Computed values

* rearranged amorphous Al2O3 with F, recoil ejection of F from the surface, kick along the outward normal to the F atom, which has 2 F-Al bonds to the surface and lies 1.58 Å below the highest atom, 1.11 nm² cell at 0 K: r²SCAN molecular dynamics (remark: not checked against measurements; a learned potential made the glass) estimated asymptotic outward kinetic energy of F for an initial recoil energy of 9.44 eV 0.41 eV, estimated asymptotic outward kinetic energy of F for an initial recoil energy of 11.03 eV 2.24 eV